Simulation summary

formula; space group; case; method; formation energy E_f [eV]
MgZr3O; Pm-3m, #221; neutral Zr-on-Mg antisite, 35-atom supercell, referenced to the pure elements; BEEF-vdW; -0.47
Ca3LaSn12; P4/mmm; neutral Sn vacancy (site 1 of 5), 32-atom cell, from the pure elements; MACE-MPA-0 (machine-learned potential); 0.56